Simulation summary

HSE06 on r2SCAN geometries run on amorphous Ga-Zn oxide (Ga:Zn = 1:2), O atom (neighbours Ga at 1.93 Å (which has 4 O), Ga at 1.93 Å (4 O), Zn at 2.08 Å (3 O), Zn at 2.23 Å (4 O); 4.88 Å from the defect) at an O vacancy holding one H (charge 0; as H on metal; the missing O was bonded to 1 Ga and 3 Zn; nearest metals Ga at 1.7 Å, Zn at 2.0 Å, Zn at 2.8 Å, Zn at 3.1 Å and Ga at 3.5 Å) (remark: a learned potential made the glass; the structure isn't a minimum in HSE06; it may ionize in a larger cell; this form is never the stable one in HSE06) finished: s-projected atomic spin population (PAW sphere) = 0.012 electrons, α minus β p-electron population in the atom's PAW sphere = 0.033 electrons
LAK on r2SCAN geometries run on InGaZnO₄ with an amorphous structure, Zn atom (neighbours O at 1.91, 1.93 and 2.01 Å; nearest metal Zn at 2.90 Å; 2.15 Å from the defect) at an O vacancy with one H 3.5 Å away (charge 0; as H on metal; the missing O was bonded to 1 In, 1 Ga and 2 Zn; the metals nearest to the vacant site are Zn at 1.6 Å, Ga at 2.1 Å, Zn at 2.2 Å, Zn at 2.2 Å and Zn at 3.6 Å) (remark: a learned potential made the glass; this form is never the stable one in HSE06) finished: s-projected atomic spin population (PAW sphere) = 0.002 electrons, α minus β p-electron population in the atom's PAW sphere = 0.009 electrons, d spin density integrated over the atom's PAW sphere = 0.008 electrons